First-principles data

crystal & symmetry & theory & pressure coefficient of the band gap dE_g/dP [meV/GPa] & theoretical V(dE_g/dV) [eV] & theoretical dE_g^dir/d ln V [eV] & incompressibility K [GPa] \\
\hline
BaMg2Al2N4 & Cm & r²SCAN & 2.6 & -0.35 & -0.65 & 136 \\